Simulation summary

crystal; symmetry; theory; real part ε1 of the complex permittivity for 633 nm light; absorptive part ε2 of the complex permittivity for 633 nm light
Sc2MgAg3; P4/mmm; r²SCAN; -3.6; 11
MoCr4Pt; F-43m; r²SCAN; 3.3; 40
CoIr2Ga3; P4/mmm; r²SCAN; -0.82; 18
BaIr4Si4; I4/m; r²SCAN; 5.6; 18
SrNi3Sn2; P6_3/mmc; r²SCAN; -1.6; 10
Nb2MoIr; P4/mmm; r²SCAN; -11; 39
Sc4PtCu3; R-3m; r²SCAN; -4.4; 7.1
AlSn4; P2/c; r²SCAN; -32; 25
Sr2PdPtGa4; Amm2; r²SCAN; -8.3; 12
PtAuSb; C2/m; r²SCAN; -14; 21
La4N3F; Cmmm; r²SCAN; 0.67; 1.5
LaPdPO; P4/nmm; r²SCAN; 7.7; 1.6
Ba3Pt2As4; C2/m; r²SCAN+rVV10; 6.1; 17
Co2Si3; P-3m1; r²SCAN; 10; 16
Y2RhGe3; Pmm2; r²SCAN; 1.0; 19
Nb2RhPd6; C2/m; r²SCAN; 4.2; 31